| compound | system | theory | remark | result |
|---|---|---|---|---|
| perovskite polymorph of GdScO₃ | (111) epilayer with 0% biaxial strain, sp. gr. P21/c | r²SCAN+rVV10 | not checked against measurements; functionals give different space groups | mean bond length of Gd 2.367 Å; shortest bond of Gd 2.264 Å; effective coordination number of Gd 6; largest displacement of Gd from its ideal site 0.34 Å; mean bond length of Sc 2.100 Å; shortest bond of Sc 2.094 Å |
| monoclinic hafnium oxide | complex formed by the H interstitial and a W-on-Hf substitution (Hᵢ–W_Hf), charge 0, spin 1/2, about C1 symmetry, nucleus: O with 1 H at 2.07 Å, 3 Hf at 2.09 to 2.26 Å and 1 W at 2.13 Å, 2.13 Å from the atom with the most spin | HSE06 | - | principal ¹⁷O hyperfine value (smallest in size) -3.89 MHz; principal ¹⁷O hyperfine value (middle in size) 6.32 MHz; principal ¹⁷O hyperfine value (largest in size) 9.42 MHz; core-polarization part of the isotropic ¹⁷O hyperfine coupling 1.13 MHz |